DFT results

low-density a-InGaZnO₄ (ρ = 5.24 g/cm³), In atom (with a share of the trapped electrons; neighbours O at 2.03, 2.14, 2.29 and 2.37 Å; nearest metal In at 2.76 Å; 2.09 Å from the defect) at an O vacancy (charge 0; the missing O was bonded to 2 In and 2 Zn; nearest metals In at 2.1 Å, In at 2.1 Å, Zn at 2.5 Å, Zn at 2.6 Å and Ga at 3.7 Å) by r2SCAN (remark: not checked against measurements; a learned potential made the glass; includes a lasting rearrangement of the glass; with the core hole its sign may differ) -> ΔEB(In 1s, initial state) with respect to the pristine-film In average 0.70 eV, initial-state In 1s core-level shift (CLS) from the same atom's binding energy in the pristine structure -0.41 eV
amorphous InGaZnO_x (In/Ga/Zn molar ratio 4/2/3), In atom (with a share of the trapped electrons; neighbours O at 2.17, 2.25, 2.28 and 2.53 Å; nearest metal In at 3.10 Å; 3.25 Å from the defect) at an O vacancy (charge 0; the missing O was bonded to 2 In and 2 Zn; nearest metals In at 2.1 Å, Zn at 2.1 Å, Zn at 2.6 Å, In at 3.2 Å and In at 3.5 Å) by r2SCAN (remark: not checked against measurements; a learned potential made the glass; it may ionize in a larger cell; includes a lasting rearrangement of the glass; with the core hole its sign may differ) -> ΔEB(In 1s, initial state) with respect to the pristine-film In average 0.64 eV, initial-state In 1s core-level shift (CLS) from the same atom's binding energy in the pristine structure 0.68 eV